Computed values

| compound | space group | case | theory | remark | result |
|---|---|---|---|---|---|
| S3SeVW | No. 156 | sulfur-site iodine (I_S) (site 1 of 6), 1-in-18 replacement | PET-OMat-S (machine-learned potential) | doubtful: it includes the strain energy of another functional's geometry | substitution energy 1.8 eV |
| CoPt2 | No. 189 | (10-10) surface, d_slab = 12.6 Å | MEAM (force field) | - | surface energy 1.8 J/m² |
| Ta2VC2Si | I4mm | neutral Si vacancy, 30-atom cell, from the pure elements | MACE-MPA-0 (machine-learned potential) | - | formation energy 1.3 eV |
| Ag2SiSrTe4 | No. 23 | - | HSE06 hybrid DFT | - | calculated gap between filled and empty levels 0.154 eV |
| Cd3Hg3SeTe5 | P3m1 | - | PET-OMat-S+D3(BJ) (machine-learned potential) | - | elastic constant C44 10.24 GPa; Poisson's ratio (Hill average) 0.367 |
| scheelite-type ScVO4 | I41/a | (001) surface, 5.3 Å film | SevenNet-0+D3(BJ) (machine-learned potential) | - | surface energy 0.7 J/m² |
| CuIn3La3Rh2 | No. 157 | neutral copper on the indium site (Cu_In), cell size N_atoms = 27 | N12 | - | density of states within about 0.4 eV of the Fermi level 0.699 states/eV per atom |
| Ge2Mn | No. 69 | - | HSE06 hybrid DFT | - | density of states within about 0.4 eV of the Fermi level 0.386 states/eV per atom; spin polarisation near the Fermi level -10.85 %; largest spin moment on one atom 3.255 μB |